DFT results

monoclinic ZrTa$_{2}$C$_{3}$ (space group No. 15), (010) facet, 14.3 Å thick film by DFT-PBEsol -> N(E) within ~0.2 eV of E$_{F}$ 0.317 states/eV per atom